- TiZrBa2O6 (No. 225), +1% [001] uniaxial strain: PBEsol strain energy 1.029 meV/atom, stress along the uniaxial loading direction (positive for tension) 2.604 GPa
- InCu2Ag (No. 216), external pressure of 8 GPa: r2SCAN calculated bandgap 0.00 eV
- WSeTe (No. 160): PBE+D3(BJ) volume 22.0 Å³ per atom
- LaCeO3 (P3m1), +2.4% biaxial strain in the (0001) plane, other dimensions held: PBEsol largest on-site spin moment 0.859 μ_B, strain energy 16.76 meV/atom, average of the two in-plane principal stresses (tension taken as positive) 7.269 GPa